DFT results

[hybrid DFT (HSE06)] CuSn2GaO4 in C2/m, under uniaxial strain of +3% in the [001] direction: average volume per atom = 14.7 Å³/atom
[PBEsol on HSE06 bands with spin–orbit coupling] 2H-WS2, biaxially strained by +0.75% in the (0001) plane: electron mobility (directional average, 300 K) = 273.7 cm² V⁻¹ s⁻¹, μ_n (∥ strain plane, avg., 300 K) = 406.9 cm² V⁻¹ s⁻¹, μ_e,⊥(300 K) along the strain-plane normal = 7.221 cm² V⁻¹ s⁻¹, direction-averaged hole drift mobility at 300 K = 1007 cm² V⁻¹ s⁻¹, average μ_h in the strain plane at 300 K = 1186 cm² V⁻¹ s⁻¹, μ_p normal to the strained plane at 300 K = 649.0 cm² V⁻¹ s⁻¹
[DFT (r2SCAN)] dolomite (CaMgC2O6), ε = +1.5% along [0001], all other strain components zero: calculated band gap E_g = 5.76 eV
[DFT-PBEsol] NiPtGe in F-43m: softest optical mode frequency at q = 0 (negative if unstable) = 177.5 cm^-1
[PET-OMat-S (machine-learned potential)] Ta2Nb2Pt in Cm: bulk modulus B_0 = 197 GPa
[MS0] Al4N3As in Pmm2: average volume per atom = 12.6 Å³/atom
[hybrid DFT (HSE06)] SrZrCu2Zn2 in P-3m1: electronic density of states near the Fermi level (within about 0.2 eV) = 0.559 states/eV per atom
[DFT (r2SCAN)] Hf2Nb2CN2 in Imm2: average volume per atom = 12.9 Å³/atom
[optB88-vdW] ScPt2Ga in P4/mmm: formation energy per atom = -0.97 eV/atom
[DFT (r2SCAN)] W2GaC in R3m, biaxially strained by +2.4% in the (0001) plane: a-axis length = 3.067 Å, c-axis length = 19.68 Å, density ρ = 13.97 g/cm3, mean nearest-neighbor separation = 2.280 Å, shortest center-to-vertex distance in the Ga coordination polyhedron = 2.729 Å, maximum distance from Ga to its first-shell neighbors = 3.067 Å
[DFT (r2SCAN)] TlCu3O2 in P-3m1 (remark: doubtful: it relaxed to a cell whose proportions differ from the given one's by over 8%): formation energy per atom = -0.52 eV/atom
[PET-MAD-S 1.6 (machine-learned potential)] TlGaCl3F3 in P1: average volume per atom = 18.7 Å³/atom